{"compound": "cubic Ba4Pd3 (332)", "space_group": "I-43d, no. 220", "method": "r2SCAN", "surface energy [J/m2]": 0.52}